Computed values

r2SCAN predicts that Mo4Te7Se in Cm (biaxially strained by -2.4% in the (100) plane) has a hole effective mass (harmonic mean over directions) of 0.842 m₀.
r2SCAN gives Au2CdSnS4 (gold cadmium tin sulfide) in Pmn21 (remark: doubtful) a hole effective mass (harmonic mean over directions) of 0.811 m₀.